Formula  Space group  System  Theory  V/N [A^3/atom]
CrReS₆  P4/m, no. 83  at a pressure of 20 GPa  r2SCAN  17.0
NaYGe₂O₆  P4/mmm, no. 123  at a pressure of 16 GPa  PET-OMat-S (machine-learned potential)  9.9
CaCdSn2  Amm2  -  PBE  29.3
HfTi₂VO₈  Pmmm, no. 47  -  PBE  11.1
K₄Pd₃AuPb₄  C222, no. 21  -  PBEsol  25.6
Hg₄S₂SeTe  P3m1, no. 156  ordered P3m1 structure with 10% unlike-atom pairs  PET-OMat-S+D3(BJ) (machine-learned potential)  29.0
Pb₂BiPO₆  P4/mmm, no. 123  -  MACE-MPA-0 (machine-learned potential)  14.5
Sr₃Zr₃In₂N₂  P4̄m2, no. 115  under biaxial strain of -1.2% in the (001) plane  PBEsol  21.4
Al₆PAs₃Sb₂  P3m1, no. 156  -  PBE  19.9
SnSi2Ge3  I-4m2  +1% biaxial strain in the (001) plane  GFN1-xTB (tight binding)  24.7
In₃PAs₂  Imm2, no. 44  -  PBE  28.8
SnGe  P3m1  -  LDA  28.2